Computed values

## BiAl2As (space group I-42d, tetragonal), S incorporated on the Bi sublattice
the study of a defect in HSE06 (with r²SCAN's lattice and size correction) results
depth of the defect donor level from the conduction band edge (HSE06 hybrid functional): 0.11 eV
EA − E_VBM of the defect (HSE06): 1.22 eV
HSE06 energy separation between the deepest defect level and the nearest band edge: 0.11 eV

## Pd5Si (space group C2/m)
DFT-r2SCAN results
incompressibility: 176 GPa

## Ga2Ca3O6 (space group P21/c, monoclinic)
DFT-HSE06 results
volume: 14.0 Å^3/atom

## CrTe5 (space group P2/m, monoclinic)
DFT-r2SCAN results
incompressibility: 30 GPa